With r2SCAN meta-GGA, we obtain for rhombohedral Br6MgV (R-3) (+3% biaxial strain in (0001), no Poisson relaxation) a density of states within about 0.2 eV of the Fermi energy of 0.547 states/eV per atom, a spin polarization near EF of 99.78 %, a largest atomic spin magnetic moment of 1.410 Bohr magnetons, an E_strained − E_unstrained of 7.910 meV per atom and an average in-plane normal stress (+ tensile, − compressive) of 1.451 GPa.

Calculations on Sr2Mn4PbSi3 (Amm2) with HSE06 hybrid DFT yield a density of states within about 0.2 eV of the Fermi energy of 0.315 states/eV per atom, a spin polarization near EF of 10.61 % and a largest atomic spin magnetic moment of 3.811 Bohr magnetons.

With r2SCAN meta-GGA, we obtain for hexagonal In2PdY6 (P-62m) (applied [1-100]–[11-20] shear of +3.6%) a density of states within about 0.2 eV of the Fermi energy of 1.375 states/eV per atom, an E_strained − E_unstrained of 2.681 meV per atom and a tangential stress of 0.864 GPa.

With SCAN, we obtain for orthorhombic N5Ta2W3 (Amm2) (under an applied pressure of 10 GPa) a density of states within about 0.2 eV of the Fermi energy of 0.360 states/eV per atom.

With r2SCAN+rVV10+SOC, we obtain for orthorhombic Ir2MgSi2 (Pmmn) a density of states within about 0.2 eV of the Fermi energy of 0.291 states/eV per atom.

With HSE06+D3(BJ), we obtain for monoclinic S2Se2SnTi (Cm) (uniaxial ε_[010] = -2.4%, ε⊥ = 0) a density of states within about 0.2 eV of the Fermi energy of 0.124 states/eV per atom, an E_strained − E_unstrained of 5.346 meV per atom and a uniaxial tensile stress (negative in compression) of -3.245 GPa.

Calculations on tetragonal AgBaSi6 (P4/mmm) (with the lattice vectors of BaAgGa6) with DFT (PBEsol) yield a density of states within about 0.2 eV of the Fermi energy of 0.440 states/eV per atom.

Calculations on MnO (P63mc) with r2SCAN meta-GGA yield a density of states within about 0.2 eV of the Fermi energy of 0.056 states/eV per atom, a spin polarization near EF of 100 % and a largest atomic spin magnetic moment of 4.498 Bohr magnetons. Experimentally, MnO (Fm-3m) has an ordered moment of 5 μB (for Mn, neutron diffraction).

Calculations on tetragonal CoCu3Sc4 (P4/mmm) with AM05 yield a density of states within about 0.2 eV of the Fermi energy of 0.800 states/eV per atom, a spin polarization near EF of -2.77 % and a largest atomic spin magnetic moment of 0.236 Bohr magnetons.

With DFT (PBEsol), we obtain for orthorhombic CuIMgP (Pmm2) a density of states within about 0.2 eV of the Fermi energy of 0.488 states/eV per atom and a ⟨vF⟩ of 3.296 10⁵ m/s.

With r2SCAN meta-GGA, we obtain for MnPt2Al (Cmmm) (remark: not the ground state) a density of states within about 0.2 eV of the Fermi energy of 0.265 states/eV per atom, a ⟨vF⟩ of 7.380 10⁵ m/s, a spin polarization near EF of 14.09 %, a GH of 84.47 GPa, a polycrystalline Young's modulus (Hill) of 221.2 GPa and a largest atomic spin magnetic moment of 4.118 Bohr magnetons.

With HSE06 hybrid DFT, we obtain for Eu2AgAuAs2 (P-6m2) a density of states within about 0.2 eV of the Fermi energy of 0.021 states/eV per atom, a spin polarization near EF of 51.27 % and a largest atomic spin magnetic moment of 6.709 Bohr magnetons.

With rev-vdW-DF2, we obtain for orthorhombic Ag7Ga (Fmmm) a density of states within about 0.2 eV of the Fermi energy of 0.278 states/eV per atom.

With DFT-LDA, we obtain for A15 IrV3 (applied [110]–[001] shear of +3%) (remark: doubtful) a density of states within about 0.2 eV of the Fermi energy of 0.718 states/eV per atom.

With DFT (PBEsol), we obtain for monoclinic B4CoNi2Pt (Pm) a density of states within about 0.2 eV of the Fermi energy of 0.507 states/eV per atom.

With HSE06 hybrid DFT, we obtain for cubic CoPt7 (Fm-3m) (-1% biaxial strain parallel to (001)) (remark: doubtful) a density of states within about 0.2 eV of the Fermi energy of 0.507 states/eV per atom, an E_strained − E_unstrained of 2.495 meV per atom and an average in-plane normal stress (+ tensile, − compressive) of -2.984 GPa.

Calculations on MnFe2Si (Fm-3m) (+3% biaxial strain in the (001) plane, other dimensions held) with DFT-LDA yield a density of states within about 0.2 eV of the Fermi energy of 0.975 states/eV per atom, a ⟨vF⟩ of 1.340 10⁵ m/s, a spin polarization near EF of 95.84 %, a largest atomic spin magnetic moment of 2.416 Bohr magnetons, an E_strained − E_unstrained of 30.67 meV per atom and an average in-plane normal stress (+ tensile, − compressive) of 15.28 GPa.

With HISS+SOC, we obtain for beta-WB (Cmcm) (-0.8% uniaxial strain along [010]) a density of states within about 0.2 eV of the Fermi energy of 0.306 states/eV per atom, a ⟨vF⟩ of 7.844 10⁵ m/s, an E_strained − E_unstrained of 0.828 meV per atom and a uniaxial tensile stress (negative in compression) of -3.519 GPa.

With HSE06 hybrid DFT, we obtain for rhombohedral AgAu2In2Pt (R3m) (under an applied pressure of 3 GPa) a density of states within about 0.2 eV of the Fermi energy of 0.309 states/eV per atom.

Calculations on orthorhombic Ir4RuSi5 (Cmmm) with DFT (PBEsol) yield a density of states within about 0.2 eV of the Fermi energy of 0.338 states/eV per atom.

With PBEsol+SOC, we obtain for hexagonal Cu2Fe3Ho (P6/mmm) a density of states within about 0.2 eV of the Fermi energy of 1.744 states/eV per atom, a largest atomic spin magnetic moment of 3.414 Bohr magnetons and a maximum absolute site-resolved orbital moment m_orb of 3.963 Bohr magnetons.

With DFT-LDA, we obtain for Mg4RuCu3 (P4/mmm) a density of states within about 0.2 eV of the Fermi energy of 0.577 states/eV per atom.

Calculations on AgCu3Au3 (I4mm) with BLYP yield a density of states within about 0.2 eV of the Fermi energy of 0.275 states/eV per atom.

With HSE06 hybrid DFT, we obtain for tetragonal indium bismuthide (InBi) (P4/nmm) (+0.8% biaxial strain parallel to (110)) (remark: doubtful: the k-mesh, or the interpolation on it, may be too coarse) a density of states within about 0.2 eV of the Fermi energy of 0.115 states/eV per atom.

Calculations on monoclinic CSi7 (Pm) (with the lattice vectors of Ge7C) with r2SCAN meta-GGA yield a density of states within about 0.2 eV of the Fermi energy of 0.045 states/eV per atom.

With r2SCAN meta-GGA, we obtain for PdNi3B2 (Fmm2) (-1% uniaxial strain along [100]) a density of states within about 0.2 eV of the Fermi energy of 0.562 states/eV per atom, an E_strained − E_unstrained of 0.810 meV per atom and a uniaxial tensile stress (negative in compression) of -2.511 GPa.

Calculations on YRu3B2 (P6/mmm) with r2SCAN+SOC yield a density of states within about 0.2 eV of the Fermi energy of 0.603 states/eV per atom.

With MGGAC, we obtain for V3Cr3RhGa (R3) (on the lattice of V3Mo3RhGa) (remark: doubtful) a density of states within about 0.2 eV of the Fermi energy of 0.672 states/eV per atom, a spin polarization near EF of -30.12 % and a largest atomic spin magnetic moment of 2.838 Bohr magnetons.

With DFT-LDA, we obtain for orthorhombic Ag5Cu (Cmmm) (-3% biaxial strain parallel to (001)) (remark: doubtful: the k-mesh, or the interpolation on it, may be too coarse) a density of states within about 0.2 eV of the Fermi energy of 0.268 states/eV per atom.

With SCAN+rVV10, we obtain for tetragonal AlBa2O4 (I4/mmm) a density of states within about 0.2 eV of the Fermi energy of 1.028 states/eV per atom.

Calculations on hexagonal InNZr2 (P63/mmc) (+1.6% biaxial strain in (0001), no Poisson relaxation) with HSE06 hybrid DFT yield a density of states within about 0.2 eV of the Fermi energy of 0.354 states/eV per atom, an E_strained − E_unstrained of 8.880 meV per atom and an average in-plane normal stress (+ tensile, − compressive) of 5.100 GPa.

With HSE06 hybrid DFT, we obtain for Pt5Ni2 (I4/mmm) (remark: doubtful: the run may have ended in a false, metastable or unconverged electronic or spin state) a density of states within about 0.2 eV of the Fermi energy of 0.574 states/eV per atom, a spin polarization near EF of -48.92 % and a largest atomic spin magnetic moment of 1.101 Bohr magnetons.